Calculated properties

Formula; Case; Theory; Largest displacement of an atom of the sheet [Å]; Net spin moment [μB]
one NH3 molecule on an unsupported monolayer of h-BN perforated by an 16-atom pore with the four-ring pyrene geometry and 10 singly H-capped rim atoms; the relaxed defect's two sides differ, and one is called the upper, in its physisorption well on the upper side on the way in; r2SCAN+rVV10; 0.50; 0.00